First-principles data

NpP2O7 (Pa-3) was studied in r2SCAN, where its minimum phosphorus–oxygen bond distance d_min equals 1.51 Å and its minimum neptunium–oxygen bond distance d_min equals 2.22 Å.